First-principles data

At the MACE-MPA-0+D3(BJ) (machine-learned potential) level, 3R-WS₂ in R3m, no. 160 (-1% [0001] uniaxial strain) shows an energy relative to the unstrained cell of 0.242 meV/atom and a uniaxial stress, positive in tension of -0.472 GPa. According to DFT (LDA), a 2D slab of WSeTe (strained +1% along both in-plane axes) has an energy relative to the unstrained cell of 2.127 meV/atom and a mean in-plane stress, positive in tension of 1.288 N/m. At the r2SCAN+rVV10 level, ReNCl₄ in I4, no. 79 (+2.4% [001] uniaxial strain, lateral dimensions fixed) shows an energy relative to the unstrained cell of 1.805 meV/atom and a uniaxial stress, positive in tension of 1.159 GPa. According to rev-vdW-DF2, Sn3PtSe8 in P-3m1 (-0.8% biaxial strain in the (0001) plane) has an energy relative to the unstrained cell of 1.184 meV/atom and a mean in-plane stress, positive in tension of -0.967 GPa. According to DFT-r2SCAN, B20 FeSi (biaxially strained by +1% in the (111) plane) has an energy relative to the unstrained cell of 3.432 meV/atom and a mean in-plane stress, positive in tension of 5.193 GPa. According to PET-OMat-S (machine-learned potential), cubic perovskite LaAlO₃ ([110], [001] shear strain component = +2.25%) has an energy relative to the unstrained cell of 2.612 meV/atom and a shear stress of 3.348 GPa. According to r2SCAN+D3(BJ), CdMgSn₂O₆ in R3, no. 146 (biaxially strained by +1.2% in the (11-20) plane) (remark: doubtful: it includes the strain energy of another functional's geometry) has an energy relative to the unstrained cell of 9.778 meV/atom. At the SevenNet-l3i5 (machine-learned potential) level, NiAs-type MoN in P63/mmc (+2.25% uniaxial strain along [0001]) shows an energy relative to the unstrained cell of 8.629 meV/atom and a uniaxial stress, positive in tension of 12.23 GPa. According to PET-OMAD-S (machine-learned potential), stannite Cu₂CdSiTe₄ (+2.4% [110] uniaxial strain) has an energy relative to the unstrained cell of 2.628 meV/atom and a uniaxial stress, positive in tension of 1.306 GPa. At the DFT-PBEsol level, SiC in P3m1, no. 156 ([0001], [1-100] shear strain component = +1.12%) shows an energy relative to the unstrained cell of 0.645 meV/atom and a shear stress of 1.784 GPa. According to DFT-PBE, ordered Hf₀.₅Ti₀.₅O₂ in P2₁/m, no. 11 (biaxially strained by +1.2% in the (010) plane) has an energy relative to the unstrained cell of 2.263 meV/atom and a mean in-plane stress, positive in tension of 2.808 GPa. According to bond-order (force field), Cd₆Se₅Te in R3, no. 146 (+1% [0001] uniaxial strain) has an energy relative to the unstrained cell of 0.476 meV/atom and a uniaxial stress, positive in tension of 0.552 GPa. At the rigid-ion Morse (force field) level, TiGe₃O₈ in C2/m, no. 12 (biaxially strained by -1% in the (010) plane) shows an energy relative to the unstrained cell of 2.993 meV/atom and a mean in-plane stress, positive in tension of -5.057 GPa. According to PET-OMAD-S (machine-learned potential), In₄Ga₂P₅As in Pm, no. 6 (biaxially strained by +1% in the (100) plane) has an energy relative to the unstrained cell of 1.279 meV/atom and a mean in-plane stress, positive in tension of 0.857 GPa. At the GFN1-xTB (tight binding) level, α-GaN (biaxially strained by -2% in the (0001) plane) shows an energy relative to the unstrained cell of 7.234 meV/atom and a mean in-plane stress, positive in tension of -4.614 GPa. According to SevenNet-l3i5 (machine-learned potential), Fe₃CoPdNi in Cm, no. 8 (-1.2% [001] uniaxial strain) has an energy relative to the unstrained cell of 0.542 meV/atom and a uniaxial stress, positive in tension of -1.205 GPa. At the PET-OMat-S (machine-learned potential) level, K2NiF4-type Sr₂MnO₄ (+2% [110] uniaxial strain, lateral dimensions fixed) shows an energy relative to the unstrained cell of 3.150 meV/atom and a uniaxial stress, positive in tension of 3.606 GPa. According to DFT (LDA), ordered Sn₀.₅Ge₀.₅O₂ in Cmmm, no. 65 (+1% [001] uniaxial strain) has an energy relative to the unstrained cell of 1.061 meV/atom and a uniaxial stress, positive in tension of 3.371 GPa. According to PBE+D3(BJ), CuGaBr₄ in C2/m, no. 12 (+1% [010] uniaxial strain, lateral dimensions fixed) has an energy relative to the unstrained cell of 0.292 meV/atom. At the MACE-MPA-0 (machine-learned potential) level, YVO₄ in I4₁/amd, no. 141 (+1.5% [110] uniaxial strain) shows an energy relative to the unstrained cell of 0.654 meV/atom and a uniaxial stress, positive in tension of 1.001 GPa. According to DFT-PBE, SnSi3CGe3 in Cm (-1.5% uniaxial strain along [010]) has an energy relative to the unstrained cell of 1.110 meV/atom and a uniaxial stress, positive in tension of -1.184 GPa. According to PET-MAD-S 1.6 (machine-learned potential), cubic perovskite BaTiO₃ (+4.5% [001] uniaxial strain, lateral dimensions fixed) has an energy relative to the unstrained cell of 20.99 meV/atom and a uniaxial stress, positive in tension of 10.91 GPa. At the SevenNet-l3i5 (machine-learned potential) level, PtNiSi₂ in Pmc2₁, no. 26 (biaxially strained by +3% in the (100) plane) shows an energy relative to the unstrained cell of 12.92 meV/atom and a mean in-plane stress, positive in tension of 4.838 GPa. According to DFT-PBE, Ge4Si in Imma (-1.5% biaxial strain in the (010) plane) (remark: doubtful: it includes the strain energy of another functional's geometry) has an energy relative to the unstrained cell of 14.85 meV/atom.